Simulation summary

Co2 Fe3 Mn1 (Cmmm), (010) surface, 11.9 Å film by r2SCAN+rVV10 → work function Φ 4.86 eV
Al4 As1 N2 P1 (P3m1), neutral interstitial Li (Liᵢ), 32-atom cell by HSE → DOS near EF (about ±0.4 eV) 0.109 states/eV per atom
O6 Pb2 Ru1 Sr1 (P2₁/c), (001) surface, 16.6 Å film by vdW-DF-cx → DOS near EF (about ±0.2 eV) 0.379 states/eV per atom, degree of spin polarisation around EF -2.32 %, maximum site-projected spin moment 1.083 μB
Co1 Sn4 (Ccce), (110) surface, 8.2 Å film by GGA-PBEsol → average nearest-neighbor distance 2.541 Å, separation of the film's two opposite outermost atomic planes 7.189 Å, separation of the closest pair of atoms 2.508 Å
In2Se5 (P1), Bi substituting for Se (site 4 of 5), 1 in 20 by vdW-DF-cx → theoretical largest Eg near the Fermi energy 0.711 eV, theoretical occupied-unoccupied gap 0.000 eV
Pt2 S3 Se5 Ti2 (Pm), Cl substituting for S (Cl(S)) (site 3 of 3), 16.7% Cl by r2SCAN+D3(BJ) → unit cell dimension a 6.195 Å, unit cell dimension b 3.574 Å, cell parameter along the c axis 11.31 Å, doped-site bond distance d_avg, averaged over the 3 nearest neighbours 2.543 Å, lattice volume change on a per-atom basis 0.188 %
h-TiAl₂, Ru substituting for Al (Ru(Al)) (site 1 of 3), 1 in 24 by GGA-PBEsol → energy of substitution -0.13 eV
F3 Mo1 Na3 O3 (R3), neutral Na-site vacancy (V(Na)) (site 3 of 3), 30-atom cell by r²SCAN → average outward relaxation of the first-neighbor shell around the defect 0.135 Å, largest displacement magnitude among host-lattice atoms 0.171 Å
Mg1 S1 Se3 Te2 Zn5 (Pm) by HSE → calculated density 4.858 g/cm3, average nearest-neighbor distance 2.477 Å, unit cell dimension a 7.161 Å, unit cell dimension b 4.130 Å, cell parameter along the c axis 10.12 Å, ∠(a, c) of the conventional cell 90.19 degrees
stannite-type CuMn₂InSe₄ (I4̄2m), neutral interstitial Mn (Mnᵢ), 32-atom cell, from the pure elements by DFT-LDA (remark: doubtful: it includes the strain energy of another functional's geometry) → energy of formation 1.61 eV
Hf1 Mn2 O8 W1 (Cmmm), (010) surface, 7.0 Å film by PBEsol+DMFT (remark: not the ground state) → theoretical electronic band gap 2.25 eV
In2CrAlO6 (R3), Hg substituting for Al, 1 in 4 by HISS (remark: doubtful: the run may have ended in a false, metastable or unconverged electronic or spin state) → theoretical largest Eg near the Fermi energy 3.117 eV, theoretical occupied-unoccupied gap 0.000 eV
La2Cr2C3 (C2/m), neutral La vacancy, 28-atom cell, from the pure elements by r2SCAN+SOC (remark: doubtful: it includes the strain energy of another functional's geometry) → energy of formation 2.46 eV
Fe5 Ga1 Ge2 (I4/mmm) by rev-vdW-DF2 → DOS near EF (about ±0.4 eV) 0.836 states/eV per atom, degree of spin polarisation around EF 3.65 %, maximum site-projected spin moment 2.355 μB
Cu5 Ge1 Pt4 (P1̄) by PET-OMat-S (machine-learned potential) → bulk modulus 179 GPa
Pt3Cu2 (P4/m) by GGA-PBEsol (remark: without LO-TO splitting) → highest phonon wavenumber at q = 0 (without LO–TO splitting) 225 cm^-1